Simulation summary

compound  symmetry  theory  effective density of valence states at 300 K [per cm³]  distance to the next valence band of its spin [eV]  distance to the valence top of the other spin [eV]
monoclinic KSr<sub>2</sub>TiCl<sub>8</sub> (potassium strontium titanium chloride)  P2/m, monoclinic  r²SCAN+U+rVV10  1.7e+20  1.30  1.37